At the r²SCAN level, the (101) surface of SrNi2Si2 in I4/mmm (thickness t = 3.7 Å) shows a surface energy of 1.25 J m⁻².

According to r²SCAN+rVV10, an isolated sheet of ZrSSe in P2/m (4L) has a calculated E_gap of 0.79 eV. Experimentally, ZrSSe (P-3m1) has a band gap of 1.46 eV (single crystal, n-type, approximate).

At the PBEsol level, the (10-10) surface of In6N3PAs2 in P31m (thickness t = 17.3 Å) shows a surface energy of 0.14 J m⁻².

According to HSE06, the (110) surface of Cs2KCrBr6 in Fm-3m (15.7 Å film) has a mean nearest-neighbour (NN) spacing of 2.829 Å, a vertical distance between the film's topmost and bottommost nuclei of 15.21 Å and a shortest nearest-neighbor distance of 2.465 Å.

According to sX-LDA, the (100) surface of disodium cyanamide in C2/m (thickness t = 9.5 Å) has an E_vac − E_VBM of 4.79 eV.

According to r²SCAN+D3(BJ)-ATM, neutral antisite Hf on the Sn sublattice in a sheet of HfSnPtSe6 (36 atoms per supercell, pure elements as reference) has a formation energy of -3.32 eV.

According to PBEsol, the (001) surface of YAuSi in Pnma (7.7 Å film) has a calculated E_gap of 0.00 eV.

According to HISS, the (110) surface of Rb2ReBr6 in Fm-3m (thickness t = 11.1 Å) (remark: not the ground state; doubtful: it includes the strain energy of another functional's geometry) has a surface energy of 0.08 J m⁻².

At the PBEsol level, Hf2Co2Pt2ZnAl in P-4m2 shows an a of 4.391 Å and a c-axis lattice parameter of 6.148 Å.

At the SG4 level, the (110) surface of L10 PtHg (thickness t = 12.6 Å) (remark: doubtful: it includes the strain energy of another functional's geometry) shows a surface energy of 1.17 J m⁻².

At the optB86b-vdW level, a neutral Ge monovacancy (site 2 of 11) in ordered Ge0.6875Si0.3125 in P3m1 (48-atom supercell, Si-rich conditions) (remark: doubtful: it includes the strain energy of another functional's geometry) shows a formation energy of 1.64 eV.

At the HSE06 level, Ta replacing Sc (8-fold site) in Sc4Pt3Ag in R-3m (substituted fraction x = 1/16) shows an energy of substitution of 1.87 eV.

According to SevenNet-l3i5 (machine-learned potential), Ti2Ni2Al in P4/mbm has a bulk modulus of 150 GPa.

According to HSE06, the (101) surface of Hf3Mn2Pd in P4/mmm (9.0 Å film) has a total magnetic moment per atom of 0.44 μ_B/atom.

At the r²SCAN level, a neutral Pb monovacancy (site 3 of 4) in Pb7Se6Te in R-3m (supercell size: 42 atoms) shows an average outward breathing displacement of the defect's nearest neighbours of 0.088 Å and a maximum change in position of a host atom of 0.136 Å.

According to PBEsol, the (10-11) surface of CoPt4 in R-3m (thickness t = 9.4 Å) has a calculated E_gap of 0.00 eV.